Calculated properties

When an O atom (bonded to 1 Ga at 1.79 Å, 1 Zn at 1.95 Å and 1 In at 2.23 Å; 2.7 Å from the defect's centre; 5.0 Å into the amorphous InGaZnO4 from the interface) at an O vacancy (charge +2; 6.3 Å into the amorphous InGaZnO4 from the interface) in a stack of all-amorphous HfO2-on-InGaZnO4 stack is calculated with r²SCAN ΔSCF on HSE06 geometries (remark: atoms' shifts narrowly missed their lab check; one small model of the interface; includes a wider rearrangement of the stack; atoms move off their sites), the ΔE_B(O 1s) referenced to the average line position inside the a-InGaZnO4 layer without the defect is 0.07 eV. When an O atom (bonded to H and C, and to Ga of the surface; donating an H bond to O) of intact adsorbed hexafluoroacetylacetone (enol) on adsorbate-free β-Ga2O3(010) (θ = 0.73 nm⁻²) is calculated with PBEsol ΔSCF on r²SCAN+rVV10 geometries (remark: not checked against measurements; the surface is metastable, as it has a lower form; at best metastable, as a reacted form is lower; a bond of the surface opens), the ΔE_B(O 1s) relative to O bonded to H and C in the free Hhfac molecule is -0.93 eV. When an O atom (in CH3O2; bonded to H and C) of reacted HCOOH (turned into CH3O2 (with H from the slab, on Si)) on H–Si(110) (one Si–H bond per top-layer atom) (θ = 0.80 nm⁻²) is calculated with r²SCAN ΔSCF on r²SCAN+rVV10 geometries (remark: not checked against measurements; other products may be lower), the O 1s CLS vs. gaseous HCOOH (O site bonded to H and C) is -2.97 eV, the initial-state contribution to the O 1s XPS shift relative to O bonded to H and C in the isolated HCOOH molecule is -1.09 eV and the final-state effect on the O 1s CLS relative to gaseous HCOOH (O bonded to H and C) is -1.88 eV. We ran r²SCAN ΔSCF on an O atom (neighbours Zn at 1.99 Å (which has 4 O), Zn at 2.02 Å (5 O), In at 2.09 Å (5 O), In at 2.11 Å (6 O); 2.61 Å from the defect) at an O vacancy holding one H (charge +1; as H on metal; the missing O was bonded to 1 In and 2 Ga; nearest metals Ga at 1.6 Å, Ga at 2.8 Å, In at 2.8 Å, In at 2.9 Å and Zn at 3.2 Å) in amorphous In-Ga-Zn oxide (In:Ga:Zn = 1:2:1) (remark: not checked against measurements; a learned potential made the glass; without the cell's charged background, about 0.2 eV higher per unit of positive charge) and found that its ΔE_B(O 1s) with respect to the pristine-film O average is -0.39 eV.